DFT results

| Formula | Space group | System | Method | Result |
|---|---|---|---|---|
| Rh₂Sb | Pnma | - | r²SCAN | root-mean-square Fermi velocity 2.50 10⁵ m/s; plasma frequency along a 2.13 eV; plasma frequency along b 2.44 eV; plasma frequency along c 2.74 eV |
| GdMoO₆Ti | P2₁/m | - | r2SCAN+U | energy of formation -3.00 eV per atom |
| AlInO₂ | Fd3̄m | - | r²SCAN | energy of formation -2.15 eV per atom |
| Co₇RhSc₈ | Pm3̄m | - | LDA | computed band gap 0.00 eV |
| In5AsP4 | Cmc21 | (310) surface | r2SCAN+rVV10 | surface energy 0.74 J/m² |
| HgTe₂Zn | I4̄2d | temperature: 300 | r2SCAN+rVV10 | lattice thermal conductivity along c at 300 K by the Boltzmann equation in r2SCAN 1.13 W/(m K) |
| Cu₅K₃Se₅ | C222₁ | wavelength: 633, thickness: 10 | r2SCAN+rVV10 | contrast of the reflectance between polarisations at 633 nm 4 points |
| RbAlTe2 | I4/mcm | - | r2SCAN+rVV10 | volume 33.7 Å³ per atom |
| Cr₂O₁₄SbTaY₄ | C2/m | - | r2SCAN+U, Reuss's bound at 300 K | Reuss bulk modulus at 300 K by r2SCAN+U 185.2 GPa |
| HfTeS | C2/m | temperature: 600, bands: hse06, doping: 20 | Boltzmann transport in two models of scattering (r2SCAN's bands fitted to HSE06's, with spin-orbit coupling) | two-signed Seebeck coefficient at 600 K 33 μV/K |
| Al₅La₃O₁₂ | Ia3̄d | - | Boltzmann equation in r2SCAN | share of the lattice thermal conductivity that is tunnelling between modes at 300 K by the Boltzmann equation in r2SCAN 12.40 %; ratio of the best direction's lattice thermal conductivity to the worst's at 300 K by the Boltzmann equation in r2SCAN 1.00; lattice thermal conductivity in its worst direction at 300 K by the Boltzmann equation in r2SCAN 7.77 W/(m K); mean width of the phonons, as a share of their frequency, at 300 K by the Boltzmann equation in r2SCAN 1.40 %; mean lattice thermal conductivity in r2SCAN at 300 K 7.8 W/(m K) |
| In₅NaTe₆ | P3̄m1 | spin-orbit: if heavy | Ziman's formula (on r2SCAN's electron-phonon coupling, with PBEsol's spin-orbit correction) | rise of the phonon-limited resistivity with temperature at 300 K in r2SCAN, with any correction for spin-orbit coupling 0.341 % per K |
| AlC₂N₄Na | Pbcn | temperature: 300 | Boltzmann equation in PET-MAD, on a structure that the potential relaxed and DFT didn't | mean lattice thermal conductivity at 300 K by the Boltzmann equation in a learned potential 5.78 W/(m K); lattice thermal conductivity in its best direction at 300 K by the Boltzmann equation in a learned potential 6.58 W/(m K); lattice thermal conductivity in its worst direction at 300 K by the Boltzmann equation in a learned potential 5.18 W/(m K); ratio of the best direction's lattice thermal conductivity to the worst's at 300 K by the Boltzmann equation in a learned potential 1.27; mean lattice thermal conductivity with one isotope of each element at 300 K by the Boltzmann equation in a learned potential 5.78 W/(m K); mean width of the phonons, as a share of their frequency, at 300 K by the Boltzmann equation in a learned potential 1.57 % |
| C₁₂LiNa | P6̄m2 | spin-orbit: if heavy | r2SCAN with the coupling to phonons | Sommerfeld coefficient γ in r2SCAN, with any correction for spin-orbit coupling 7.99 mJ/(mol K²) |
| AlLiS₄Zn₂(102) slab | I4̄ | - | r²SCAN | surface energy 0.63 J/m² |
| SbTe | Fm-3m | - | r2SCAN+rVV10 | spin polarisation of the current, negative for the minority spin 0.00 %; root-mean-square Fermi velocity 15.17 10⁵ m/s; lowest plasma frequency of any direction 10.52 eV; resistivity times mean free path 6.8 10⁻¹⁶ Ω m²; resistivity times mean free path, along the best axis 6.8 10⁻¹⁶ Ω m²; resistivity times mean free path, along the worst axis 6.8 10⁻¹⁶ Ω m² |